Calculated properties

compound & symmetry & case & theory & remark & change in the relaxed work of separation per Ga atom (its segregation energy from the crystal to the new surface, negative if it embrittles) [eV] & relative change in the relaxed work of separation (from the pure crystal's) [%] & relaxed work of separation (both faces together) [J/m²] \\
\hline
cubic CoSi$_{2}$ & #225 & (111) cleavage through a layer of substitutional Ga on Si sites, fluorite-type structure, 2.05 Ga per nm² or 1 per 4 primitive cells of the plane, neutral cell, cut between atomic planes 1.53 Å apart, with Si outermost on both sides & r²SCAN & not checked against measurements & -0.38 & -3.7 & 3.23 \\